1. V at an W site in a-Ta40W35Si25, mean over sites: RPBE on r²SCAN geometries (remark: not checked against measurements; a learned potential made the glass; the electronic state varies in some hops; only 2 sites gave a value; sites were chosen for an easy hop of the host's atom) Em into a neighbouring V_W 1.21 eV, excess activation energy of vacancy-mediated hopping over W's own (hop barrier difference less vacancy binding) -0.26 eV
2. gaseous Ge(allyl)Cl3, name: (allyl)trichlorogermane: G0W0@ωB97X-D3(BJ)//ωB97X-D3(BJ) (remark: not checked against measurements) negative of the energy of occupied level 13 relative to vacuum, counted from the highest, degenerate levels grouped 22.9 eV, negative of the energy of occupied level 14 relative to vacuum, counted from the highest, degenerate levels grouped 25.0 eV, negative of the energy of occupied level 15 relative to vacuum, counted from the highest, degenerate levels grouped 25.5 eV, negative of the energy of occupied level 16 relative to vacuum, counted from the highest, degenerate levels grouped 26.3 eV
3. Si–Si bond scission by OH⁻ in water for the silicon model cluster SiH(SiH3)2–SiH3, 4 further explicit waters, etchant at 1 mol/L, associative path: B3LYP-D4/C-PCM (remark: this method missed its lab check) Gibbs free energy increase at 25 °C between the two points that define the ωB97M-V barrier 80.1 kJ/mol
4. amorphous In-Zn oxide (In:Zn = 2:1), O atom (neighbours Zn at 1.98 Å (which has 3 O), Zn at 2.09 Å (5 O), In at 2.20 Å (6 O), In at 2.23 Å (5 O); 2.45 Å from the defect) at an O vacancy (charge 0; the missing O was bonded to 3 In and 1 Zn; nearest metals In at 1.7 Å, Zn at 1.8 Å, In at 2.2 Å, In at 3.0 Å and In at 3.3 Å), 1 eV broadening, energy scale calibrated to ZnO's measured peak: LAK with a full core hole on r²SCAN geometries (remark: not checked against measurements; a learned potential made the glass; it may ionize in a larger cell) oxygen K-edge photoabsorption cross section at peak 1 of 3 0.77 Mb, O K-edge XAS peak cross-section (peak 2 of 3) 0.83 Mb, O K-edge XANES peak cross-section (peak 3 of 3) 0.81 Mb
5. alpha-cristobalite SiO2 (101) surface, single silanol coverage 4.9 /nm², reaction O-Ni(dmap)* + H2O → O-Ni(OH)* + Hdmap (co-reactant's ligand exchange; following O-H* + Ni(dmap)2 → O-Ni(dmap)* + Hdmap; the grafted Ni is bonded to one O of the surface; dmap = 1-dimethylamino-2-propoxo), 1.63 nm² cell: transition-state theory on r²SCAN+rVV10 (remark: this method missed its lab check on barriers; a higher saddle may lie on the way; the products lie above the transition state; the reference surface isn't in its lowest form; the reference surface relaxed to a lower form) base-10 logarithm of the per-site rate (s⁻¹, per free site) of barrier crossing from the gas at 1 Torr and 300 °C 4.5, base-10 logarithm of the per-site rate (s⁻¹, per free site) of barrier crossing from the gas at 1 Torr and 400 °C 4.1, log10 of the rate constant in s⁻¹ from the adsorbed state at 100 °C 6.8, log10 of the rate constant in s⁻¹ from the adsorbed state at 200 °C 8.0, log10 of the rate constant in s⁻¹ from the adsorbed state at 300 °C 8.8, log10 of the rate constant in s⁻¹ from the adsorbed state at 400 °C 9.4
6. Ge(100)-2×1 surface saturated with H–Ge–Ge–OH dimers, all oriented the same way within a row, surface Ge atom (bonded to 3 Ge, and to N of the adsorbate; 1.6 Å below the adsorbate-free surface's top heavy atom) beside reacted Hf(NMe2)4 (turned into C8H26HfN4O (with H2O from the slab, on Ge and O)), coverage 0.78 per nm²: HSE06 ΔSCF on r²SCAN+rVV10 geometries (remark: its lab check passed, but had no case like this; a 3p hole stands in for the 3d one; other products may be lower) EB(Ge 3d5/2) (adsorbate-free surface E_vac = 0, calibrated to one experimental line) 34.42 eV, Ge 3d5/2 CLS relative to the substrate component 0.47 eV
7. trigonal Ni2Al3 [#164], vacancy-mediated migration of vanadium, on Al's site, paired with a vacancy of Al: RPBE on r²SCAN geometries (remark: not checked against measurements) solute–vacancy binding enthalpy at 0 K (positive when the pair is bound) 0.07 eV
8. cubic Cu [#225], (100) cleavage with Pd replacing Cu atoms at the fracture plane, 3.92 Pd per nm² or 1 per 4 primitive cells of the plane, neutral cell, cut between atomic planes 1.79 Å apart, with Pd on the relaxed surface after cleaving: DFT (r2SCAN) workfunction (of the face with Pd) 4.7 eV
9. F at a subsurface interstitial site of Al-terminated RuAl(100), the most weakly bound atom of an adsorbed layer of 5.6 F atoms/nm² (4 per cell), with the others left on the surface, most stable site 2.15 to 4.3 Å deep: BEEF-vdW on rescaled rev-vdW-DF2 geometries (remark: the same calculation in rev-vdW-DF2 missed its lab check on pure metals; reference state: has an imaginary mode, so a lower structure may lie near) energy with respect to surface-adsorbed F 5.09 eV
10. amorphous InGaZnO_x (In/Ga/Zn molar ratio 2/1/3), In atom (bonded to 6 O; 3.88 Å from the defect) at an O vacancy holding two H (charge +2; as one H on metal and a hydroxyl; the missing O was bonded to 2 In and 2 Zn; nearest metals In at 2.1 Å, In at 2.2 Å, Zn at 2.6 Å, Zn at 3.1 Å and Zn at 3.2 Å): HSE06 on r²SCAN geometries (remark: such values missed their lab check, which had only other elements; a learned potential made the glass) C_Q (e²qQ/h) of ¹¹⁵In 176 MHz
11. ordered In0.5Ga0.5As, primary Ga recoil, CuAu-ordered zinc blende structure, bonded to 4 As, 144-atom cell at 0 K, kicked along [-0.61 -1 0.69], 12° from pointing at a bonded neighbour, on a line that passes 0.5 Å from the As atom 2.4 Å ahead, one trajectory after a recoil of 15.7 eV: PBEsol on r²SCAN geometries (remark: not checked against measurements) stored energy E_stored of the displacement damage after structural relaxation 4.79 eV
12. 4H-SiC [P63mc], Mg on Si's site next to P on C's site, on the quasi-cubic site of C and the quasi-cubic site of Si, net spin 1 μB at charge 0 and 0 μB at charge -1: DD-r²SCAN (remark: such values missed their lab check) classical (Franck-Condon) emission energy for radiative electron capture at charge 0 2.04 eV, vertical optical transition energy for electron ionization at q = -1 2.86 eV, vertical transition energy for radiative hole capture, initial charge state -1 0.64 eV, Franck-Condon photoionization energy for hole release from charge 0 1.47 eV